Simulation summary

| compound | functional | energy relative to the initial configuration [eV] |
|---|---|---|
| defect of charge +1 formed by adding 1 Pt and 3 H to silicon (geometry 861614) | r²SCAN | -0.93 |
| SiO2: α-quartz with 2 O removed, structure 369bde | PBEsol | -0.13 |
| Cu: the Cu(111) surface with 2 C and 2 O added, and 1 Cu removed, structure 05a238 | PBEsol | -0.39 |
| HfO2: polar orthorhombic HfO2 with 1 La, 1 O, 1 Y and 2 H added, and 2 Hf removed, in charge state −2, structure 2b546f | PBEsol | -1.77 |
| SiC: 4H-SiC with 1 O added, and 2 C and 1 Si removed, in charge state +2, structure 61d6f5 | PBEsol | -0.09 |
| Al2O3: the α-Al2O3(0001) surface with 2 Cl and 2 H added, and 1 O removed, structure 364ae3 | PBEsol | -0.92 |
| GaN: GaN with 2 N and 2 H added, in charge state +2, structure 43a6ac | PBEsol | -3.65 |
| ZrO2: monoclinic ZrO2 with 1 H added, in charge state +1, structure fd11f9 | PBEsol | -0.54 |